Computed values

Formula	Symmetry	Case	Theory	Result
(10-14) facet of MnCl2	-	top Mn atom (originally bonded to 5 Cl) carrying 2 N2H4, lateral cell area of 1.58 nm²	r2SCAN+rVV10	Bader partial charge on the manganese atom 1.43 e; total ligand charge from Bader analysis 0.15 e; outward atomic displacement of Mn 0.43 angstrom; shortest Mn–surface bond length 2.51 angstrom; number of surface bonds retained by the Mn atom 4
cristobalite-like GeSe2	I-42d	Mn_Ge defect	r2SCAN+rVV10	QTAIM charge of the Mn atom with the defect in the +1 charge state 1.04 e; QTAIM charge of the Mn atom with the defect in the 0 charge state 1.08 e; QTAIM charge of the Mn atom with the defect in the -1 charge state 1.10 e; QTAIM charge of the Mn atom with the defect in the -2 charge state 1.08 e
wurtzite InN	P63mc	Mn on In's site	r²SCAN	QTAIM charge of the Mn atom with the defect in the +2 charge state 1.68 e